formula & space group & functional & remark & formation energy [eV/atom] \\
\hline
NaAgClBr & R3m & LDA & doubtful: it includes the strain energy of another functional's geometry & -1.24 \\